crystal & case & theory & remark & log10 of the defect's diffusivity in cm²/s (charge +1, at 100 °C) & log10 of the defect's diffusivity in cm²/s (charge +1, at 200 °C) & log10 of the defect's diffusivity in cm²/s (charge +1, at 300 °C) & log10 of the defect's diffusivity in cm²/s (charge +1, at 400 °C) \\
\hline
interstitial H in amorphous InGaZnO4 (cooled at 270 K/ps) & 168-atom sample no. 2 & HSE06 + transition-state theory with r2SCAN prefactors & a learned potential made the glass; the activation energy is too high, to judge by measurements & -21.7 & -17.3 & -14.5 & -12.5 \\